Calculations on a pair made of yttrium substituting for hafnium and the lithium interstitial (Y_Hf–Li_i) in m-HfO2 (charge -1, spin 1/2, about C1 symmetry, nucleus: O with 4 Hf at 2.11 to 2.25 Å, 2.14 Å from the atom with the most spin) with r2SCAN on HSE06 geometries (remark: this charge is never the stable one; in a test radical the isotropic part was over 25% off the all-electron value) yield an a_iso(¹⁷O) of -9.31 MHz and an anisotropic ¹⁷O hyperfine coupling constant b (A∥ = a + 2b) of -6.91 MHz.
With DD-PBE0 on HSE06 geometries, we obtain for Hf on Zr's site next to Si on Zr's site in monoclinic ZrO2 (space group P21/c) (charge -1, spin 1/2, about C1 symmetry, nucleus: O with 1 Si at 1.67 Å and 2 Zr at 2.12 to 2.20 Å, 1.67 Å from the atom with the most spin) an a_iso(¹⁷O) of -50.4 MHz, an anisotropic ¹⁷O hyperfine coupling constant b (A∥ = a + 2b) of -9.51 MHz, a ¹⁷O quadrupole coupling constant of -2.84 MHz and an atomic spin population (Voronoi partitioning) of 0.057 electrons.
Calculations on a pair made of a missing aluminum atom and the hydrogen interstitial (V_Al–H_i) in theta-Al2O3 (space group C2/m, #12) (charge 0, spin 1, on the Al site with 4 O at a mean 1.77 Å, about C1 symmetry, nucleus: O with 3 Al at 1.80 to 1.94 Å, 4.78 Å from the atom with the most spin) with r2SCAN on HSE06 geometries (remark: in a test radical the isotropic part was over 25% off the all-electron value) yield an a_iso(¹⁷O) of -34.8 MHz and an anisotropic ¹⁷O hyperfine coupling constant b (A∥ = a + 2b) of -35.7 MHz.
With r2SCAN on HSE06 geometries, we obtain for a pair made of nitrogen substituting for oxygen and a missing magnesium atom (N_O–V_Mg) in rock-salt MgO (charge 0, spin 1/2, about Cs symmetry, nucleus: O with 5 Mg at 1.99 to 2.06 Å, 2.99 Å from the atom with the most spin) (remark: this charge is never the stable one; in a test radical the isotropic part was over 25% off the all-electron value) an a_iso(¹⁷O) of -10.4 MHz and an anisotropic ¹⁷O hyperfine coupling constant b (A∥ = a + 2b) of -4.90 MHz.
Calculations on a pair made of fluorine substituting for oxygen and zinc substituting for tin (F_O–Zn_Sn) in rutile SnO2 (charge 0, spin 1/2, about Cs symmetry, nucleus: O with 2 Sn at 2.14 to 2.16 Å and 1 Zn at 2.30 Å, with the most spin) with r2SCAN on HSE06 geometries (remark: in a test radical the isotropic part was over 25% off the all-electron value) yield an a_iso(¹⁷O) of -95.5 MHz and an anisotropic ¹⁷O hyperfine coupling constant b (A∥ = a + 2b) of -118 MHz.
Calculations on a pair made of nitrogen substituting for oxygen and tungsten substituting for hafnium (N_O–W_Hf) in HfZrO4 (space group Pc, #7) (polar orthorhombic phase, Hf and Zr in alternate (001) planes, charge 0, spin 1/2, on the O site with 2 Hf and 1 Zr at a mean 2.11 Å, about C1 symmetry, nucleus: O with 1 W at 2.01 Å, 1 Hf at 2.05 Å and 1 Zr at 2.19 Å, 2.01 Å from the atom with the most spin) with HSE06 yield an a_iso(¹⁷O) of 2.11 MHz, an anisotropic ¹⁷O hyperfine coupling constant b (A∥ = a + 2b) of -4.84 MHz, an atomic spin population (Voronoi partitioning) of 0.043 electrons and a p-orbital spin population in the atom's PAW sphere of 0.011 electrons.
Calculations on tellurium substituting for oxygen (Te_O) in wurtzite ZnO (charge +1, spin 1/2, about C1 symmetry, nucleus: O with 4 Zn at 1.95 to 1.99 Å, 3.42 Å from the atom with the most spin) with r2SCAN on HSE06 geometries (remark: in a test radical the isotropic part was over 25% off the all-electron value) yield an a_iso(¹⁷O) of -11.9 MHz and an anisotropic ¹⁷O hyperfine coupling constant b (A∥ = a + 2b) of -6.38 MHz.
Calculations on a pair made of nitrogen substituting for oxygen and silicon substituting for lanthanum (N_O–Si_La) in A-La2O3 (charge +1, spin 1/2, on the O site with 6 La at a mean 2.73 Å, about Cs symmetry, nucleus: O with 4 La at 2.35 to 2.49 Å, 4.73 Å from the atom with the most spin) with r2SCAN on HSE06 geometries (remark: this charge is never the stable one; in a test radical the isotropic part was over 25% off the all-electron value) yield an a_iso(¹⁷O) of -10.5 MHz and an anisotropic ¹⁷O hyperfine coupling constant b (A∥ = a + 2b) of -3.68 MHz.
Calculations on Sn on Ga's site next to Zn on Ga's site in beta-Ga2O3 (space group C2/m) (charge +1, spin 1/2, on the Ga site with 4 O at a mean 1.84 Å and the Ga site with 6 O at a mean 2.00 Å, about Cs symmetry, nucleus: O with 3 Ga at 1.84 to 1.92 Å, 2.78 Å from the atom with the most spin, mean of 2 alike) with HSE06 yield an a_iso(¹⁷O) of -2.52 MHz, an anisotropic ¹⁷O hyperfine coupling constant b (A∥ = a + 2b) of -3.98 MHz, a ¹⁷O quadrupole coupling constant of 6.85 MHz, a η of 0.11, an atomic spin population (Voronoi partitioning) of 0.020 electrons and a PAW-sphere s spin population of the atom of 0.001 electrons.
With HSE06, we obtain for chromium substituting for titanium (Cr_Ti) in rutile TiO2 (charge +1, spin 1/2, about C1 symmetry, nucleus: O with 1 Cr at 1.84 Å and 2 Ti at 2.01 to 2.06 Å, 1.84 Å from the atom with the most spin) an a_iso(¹⁷O) of 4.44 MHz, an anisotropic ¹⁷O hyperfine coupling constant b (A∥ = a + 2b) of -9.13 MHz, a ¹⁷O quadrupole coupling constant of -3.30 MHz, a η of 0.21, an atomic spin population (Voronoi partitioning) of -0.009 electrons and a PAW-sphere s spin population of the atom of -0.001 electrons.
Calculations on a pair made of boron substituting for silicon and boron substituting for silicon (B_Si–B_Si) in HfSiO4 (space group I41/amd, #141) (charge -1, spin 1/2, about C1 symmetry, nucleus: O with 1 B at 1.63 Å and 2 Hf at 2.31 to 2.32 Å, with the most spin) with DD-PBE0 on HSE06 geometries (remark: this charge is never the stable one) yield an a_iso(¹⁷O) of -56.1 MHz, an anisotropic ¹⁷O hyperfine coupling constant b (A∥ = a + 2b) of -129 MHz, a ¹⁷O quadrupole coupling constant of -13.6 MHz and an atomic spin population (Voronoi partitioning) of 0.864 electrons.
With HSE06, we obtain for a pair made of calcium substituting for yttrium and zirconium substituting for yttrium (Ca_Y–Zr_Y) in bixbyite Y2O3 (charge +1, spin 1/2, on the Y site with 6 O at a mean 2.28 Å and the Y site with 6 O at a mean 2.28 Å, about C1 symmetry, nucleus: O with 3 Y at 2.24 to 2.29 Å and 1 Ca at 2.35 Å, 2.95 Å from the atom with the most spin) an a_iso(¹⁷O) of -2.70 MHz, an anisotropic ¹⁷O hyperfine coupling constant b (A∥ = a + 2b) of -4.36 MHz, a ¹⁷O quadrupole coupling constant of 0.81 MHz, a η of 0.77, an atomic spin population (Voronoi partitioning) of 0.024 electrons and a PAW-sphere s spin population of the atom of 0.001 electrons.